Compound	Space group	Case	Functional	Result
Al-Co compound AlCo3	Pm-3m	under biaxial strain of +3% in the (001) plane, other dimensions fixed	EAM (force field)	energy relative to the unstrained structure 19.27 meV/atom; mean in-plane stress (negative in compression) 8.921 GPa
Nb-Co-Ir-Ni compound Nb2CoIrNi8	P-4m2	+0.8% [100] uniaxial strain	PET-OMat-S (machine-learned potential)	energy relative to the unstrained structure 0.697 meV/atom; uniaxial normal stress (compression negative) 2.256 GPa
copper beryllium selenide CuBeSe2	I-42d	-1% [110] uniaxial strain	PET-OMat-S (machine-learned potential)	energy relative to the unstrained structure 0.295 meV/atom; uniaxial normal stress (compression negative) -0.484 GPa
RuZn7	Fm-3m	-1% uniaxial strain along [001]	PET-MAD-S 1.6 (machine-learned potential)	energy relative to the unstrained structure 0.251 meV/atom; uniaxial normal stress (compression negative) -0.648 GPa